crystal  case  functional  strongest force attracting the MoCl species back towards the surface [eV/Å]  outward normal displacement Δz of MoCl at the force maximum [Å]  θ of ejected MoCl (from the normal, on clearing the surface) [°]  lateral kinetic energy of MoCl as it clears the surface [eV]  rovibrational kinetic energy of MoCl as it clears the surface [eV]  slab kinetic energy as MoCl clears the surface [eV]
initially bare Mo(100), then modified (added Cl: 1.3 per nm²)  recoil ejection of MoCl from the surface, kick along the outward normal to the group MoCl as a whole with ligands that it shared with its neighbours, which has 9 Mo-Mo and 1 Cl-Mo bonds to the surface and whose Mo lies 2.11 Å below the highest atom, 0.79 nm² cell at 0 K, one trajectory after a recoil of 8.232 eV  r²SCAN molecular dynamics  4.13  0.62  38  0.18  0.23  0.35